Simulation summary

| formula | symmetry | method | result |
|---|---|---|---|
| AuBiTe | P2₁3, No. 198 | PET-OMat-S (machine-learned potential) | lowest zone-center optical phonon frequency (negative if imaginary) 22.82 1/cm |
| BaSr₃Sb₂O | I4mm, No. 107 | SevenNet-l3i5 (machine-learned potential) | lowest zone-center optical phonon frequency (negative if imaginary) 48.07 1/cm |
| Sc₂In₃GaN₆ | C2/m, No. 12 | PBEsol | lowest zone-center optical phonon frequency (negative if imaginary) -102.9 1/cm |
| MgWRh₂ | P4/mmm, No. 123 | LDA | lowest zone-center optical phonon frequency (negative if imaginary) 140.1 1/cm |
| BaNi2Si | Pmmn | MACE-MPA-0 (machine-learned potential) | lowest zone-center optical phonon frequency (negative if imaginary) 42.50 1/cm |
| FeAl5 | Pmma | MACE-MPA-0 (machine-learned potential) | lowest zone-center optical phonon frequency (negative if imaginary) 87.57 1/cm |
| Ru₄CuAl₅ | P4/m, No. 83 | SevenNet-0 (machine-learned potential) | lowest zone-center optical phonon frequency (negative if imaginary) 95.18 1/cm |
| AuAg4In | C2/m | PET-OMat-S (machine-learned potential) | lowest zone-center optical phonon frequency (negative if imaginary) 59.52 1/cm |
| In₂Al₃P₅ | R3m, No. 160 | PBEsol | lowest zone-center optical phonon frequency (negative if imaginary) 44.64 1/cm; one-third of the trace of the high-frequency dielectric tensor 9.264; isotropically averaged refractive index n(λ → ∞) 3.044 |
| BiGaO₃ | Pnma, No. 62 | SevenNet-0 (machine-learned potential) | lowest zone-center optical phonon frequency (negative if imaginary) -51.72 1/cm |
| Co₄PdNi₃ | C2/m, No. 12 | PBEsol | lowest zone-center optical phonon frequency (negative if imaginary) 91.16 1/cm |
| IrRhGe4 | I41/amd | PET-MAD-S 1.6 (machine-learned potential) | lowest zone-center optical phonon frequency (negative if imaginary) 71.43 1/cm |
| AuAlS₂ | P4₂/m, No. 84 | PBEsol | lowest zone-center optical phonon frequency (negative if imaginary) 49.35 1/cm |
| LaRuSn | C2/m | PET-OMAD-S (machine-learned potential) | lowest zone-center optical phonon frequency (negative if imaginary) 70.72 1/cm |
| In2Al3Sb5 | Imm2 | PET-MAD-S 1.6 (machine-learned potential) | lowest zone-center optical phonon frequency (negative if imaginary) 40.47 1/cm |
| LaBiO₃ | P2₁/c, No. 14 | PBEsol | lowest zone-center optical phonon frequency (negative if imaginary) 59.40 1/cm |
| Ru2Ir3Co2 | C2/m | PET-OMat-S (machine-learned potential) | lowest zone-center optical phonon frequency (negative if imaginary) 90.83 1/cm |
| YPdBC | P4/nmm, No. 129 | PET-MAD-S 1.6 (machine-learned potential) | lowest zone-center optical phonon frequency (negative if imaginary) 97.35 1/cm |
| Ta₂Nb₇ | C2/m, No. 12 | PBEsol | lowest zone-center optical phonon frequency (negative if imaginary) 79.31 1/cm |
| YZr₄N₄ | I4/m, No. 87 | PBEsol | lowest zone-center optical phonon frequency (negative if imaginary) 173.6 1/cm |
| PbRuTeO₆ | P312, No. 149 | PBEsol | lowest zone-center optical phonon frequency (negative if imaginary) 79.73 1/cm |
| Mg₂Cd₂ZnS₅ | Imm2, No. 44 | MACE-MPA-0+D3(BJ) (machine-learned potential) | lowest zone-center optical phonon frequency (negative if imaginary) 38.36 1/cm |
| TiMo₈ | I4/mmm, No. 139 | PET-OMat-S (machine-learned potential) | lowest zone-center optical phonon frequency (negative if imaginary) 140.4 1/cm |
| SrNiSi | P2₁3, No. 198 | SevenNet-0 (machine-learned potential) | lowest zone-center optical phonon frequency (negative if imaginary) 67.53 1/cm |
| Ti₂NbAl₉ | Immm, No. 71 | PBEsol | lowest zone-center optical phonon frequency (negative if imaginary) 171.0 1/cm |
| Pd₈AgZn₂ | C2/m, No. 12 | PET-OMAD-S (machine-learned potential) | lowest zone-center optical phonon frequency (negative if imaginary) 87.58 1/cm |
| Pd₂AgSn₄ | R3̄m, No. 166 | MACE-MPA-0 (machine-learned potential) | lowest zone-center optical phonon frequency (negative if imaginary) 42.42 1/cm |
| Sc₃CuAl₂ | P4/mmm, No. 123 | PBEsol | lowest zone-center optical phonon frequency (negative if imaginary) 97.89 1/cm |
| Ga₂S₂Te | R3̄m, No. 166 | LDA | lowest zone-center optical phonon frequency (negative if imaginary) 38.08 1/cm |
| KLaSSe | R3m, No. 160 | PET-MAD-S 1.6 (machine-learned potential) | lowest zone-center optical phonon frequency (negative if imaginary) 95.36 1/cm |
| CsMgBi | P4/nmm | r2SCAN | lowest zone-center optical phonon frequency (negative if imaginary) 46.82 1/cm |
| ZrCuSn | P63mc | MACE-MPA-0 (machine-learned potential) | lowest zone-center optical phonon frequency (negative if imaginary) 112.1 1/cm |